Crystal & Symmetry & System & Method & Remark & Result \\
\hline
zinc monoxide (ZnO) & - & Mo on the Zn site, spin magnetic moments of 1 and 2 μB in charge states +3 and +2, respectively & DD-r²SCAN & such values missed their lab check & luminescence band width at 0 K for capture of an electron by the defect with charge +3 0.49 eV \\
HCOOH* → HCOO* + H* on Ru(0001) precovered with 11.8 F/nm² & - & lateral cell area: 1.02 nm² & rev-vdW-DF2 & not checked against measurements & reaction energy for separately adsorbed reactants and products 0.99 eV \\
interstitial O in amorphous InGaZnO4 of low density (5.53 g/cm³) & - & charge -2, as an oxide ion, with O bonded to Zn at 1.92 Å, Zn at 2.02 Å, In at 2.13 Å, In at 2.20 Å & r²SCAN & a learned potential made the glass & highest defect-mode frequency in the harmonic, fixed-host approximation 572 1/cm; Bader charge on that O atom -1.29 e \\
interstitial metal impurity, Ca, in hydrogenated amorphous Si with 10 at.% H & - & q = +1, E$_F$ = E$_g$/2 above the VBM, average of the lowest-energy sites of all cells & HSE06 on r²SCAN geometries & not checked against measurements; a learned potential made the glass; the glass settled further in some cells; charge or spin leaves the guest in some cells & incorporation energy relative to an isolated Ca atom -2.91 eV \\
hydroxylated anatase TiO$_2$(001) (4.7 terminal OH nm⁻²) & - & reaction O-H* + MgCp2 → O-Mg(C5H5)* + CpH (first ligand exchange), lateral cell area of 1.28 nm² & r²SCAN+rVV10 & this method missed its lab check on barriers; a structure isn't fully relaxed; charge probably enters the slab's conduction band, so it's sensitive to the k-mesh and method & activation energy from the adsorbed state 0.40 eV \\
surface step Nb(CH$_3$)* → Nb* + CH$_3$* on the Si-terminated (10$\bar{1}$2) facet of NbSi$_2$ at 9.8 Si/nm² precoverage & - & lateral cell area: 1.53 nm² & harmonic transition-state theory on RPBE//rev-vdW-DF2 & the surface itself rearranges & log10 of the forward rate constant in s⁻¹ at 200 °C 4.7; log10 of the forward rate constant in s⁻¹ at 300 °C 5.9; log10 of the forward rate constant in s⁻¹ at 400 °C 6.7; log10 of the site-normalized backward rate constant in s⁻¹ at unit coverages, 300 °C 1.6 \\
amorphous In-Zn oxide (In:Zn = 1:5) & - & Zn atom (neighbours O at 1.94, 1.95, 1.99 and 2.04 Å; nearest metal Zn at 2.76 Å; 2.49 Å from the defect) at interstitial H (charge +1; as a hydroxyl; nearest metals Zn at 2.2 Å, Zn at 2.4 Å, Zn at 2.5 Å, Zn at 2.6 Å and Zn at 3.0 Å) & r²SCAN & such values missed their lab check; a learned potential made the glass; includes a lasting rearrangement of the glass & ⁶⁷Zn quadrupole coupling C_Q (eQV_zz/h) 21.6 MHz; quadrupole asymmetry parameter η 0.61 \\
4H-carborundum & P6$_3$mc, #186 & O on the C site adjacent to B on the C site, 4H host, defect with charge 0 and Cs point-group symmetry & RPBE at r²SCAN's lattice & - & average distance between the defect O atom and 2 neighboring Si atoms 1.845 Å; average distance between the defect B atom and 4 neighboring Si atoms 1.913 Å \\
gallium mononitride (GaN) & - & W on the Ga site, charge +2, spin 1/2, about Cs symmetry, nucleus: Ga with 4 N at 1.91 to 2.06 Å, 3.2 Å from the atom with the most spin, mean of 2 alike & PBEsol on HSE06 geometries & - & ⁶⁹Ga nuclear quadrupole coupling eQV_zz/h 35.8 MHz; ∫(ρ↑ − ρ↓) dV over the atom's Voronoi cell 0.005 electrons \\
[Ga(CH$_3$N$_5$)$_2$(OH)$_2$(H$_2$O)$_2$]⁺ = [Ga(CH$_2$N$_5$)(CH$_3$N$_5$)(OH)$_2$(H$_2$O)] + H$_2$O + H⁺ (aqueous) & - & ligand, in any protonation state: 5-aminotetrazolate & ωB97M-V/SMD//B3LYP-D4 with no outer waters and a literature proton hydration energy & this method missed its lab check; the method's mean absolute error on like measurements is 4.1 log units & pK_a at 25 °C 0.6; standard reaction free energy ΔG° at 25 °C 3.3 kJ/mol \\
a-SiO$_2$ with 4.1 OH/nm² & - & reaction O-H* + O-Ni(acac)* → (O)2Ni* + Hacac (later ligand exchange; following O-H* + Ni(acac)2 → O-Ni(acac)* + Hacac; the grafted Ni is bonded to one O, one OH and one Si of the surface), lateral cell area of 1.45 nm² & RPBE//r²SCAN+rVV10 & r2SCAN+rVV10 missed its lab check on barriers; a second program differs on some of this step's energies; a spin crossing wasn't calculated; a structure isn't fully relaxed; one patch of a glass that a learned potential made & forward reaction barrier, E$_a$,fwd 0.71 eV; backward barrier from the adsorbed products 0.04 eV \\
wurtzite AlN & P63mc & Hf on Al's site next to Zn on Al's site, charge +1, spin 1/2, about Cs symmetry, nucleus: Zn with 4 N at 1.96 to 2.19 Å, part of the defect, 2.19 Å from the atom with the most spin & HSE & the isotropic part lacks core polarization & ⁶⁷Zn HFC tensor eigenvalue of least magnitude -36.1 MHz; ⁶⁷Zn principal hyperfine coupling constant (intermediate in magnitude) -62.4 MHz; largest-magnitude principal value of the ⁶⁷Zn hyperfine tensor -65.4 MHz \\